Simulation summary

crystal; space group; system; theory; remark; substitution energy [eV]
Pd3Ni5Ge4; Pm; copper atom occupying a palladium lattice site (CuPd) (site 1 of 3), 1 in 6; r²SCAN+SOC; doubtful: it includes the strain energy of another functional's geometry; 0.8
HfTaSnS6; P3m1; iodine atom occupying a sulfur lattice site (IS) (site 3 of 6), 1 in 24; PET-MAD-S 1.6 (machine-learned potential); doubtful: it includes the strain energy of another functional's geometry; 0.6
FeCo8Ni; Pm; zinc atom occupying an iron lattice site (ZnFe), 1 in 4; GAM; doubtful: it includes the strain energy of another functional's geometry; 0.0
Ni3Zn3Ga; R-3m; Si substituting for Ga, 1 in 4; r²SCAN+SOC; -; -0.1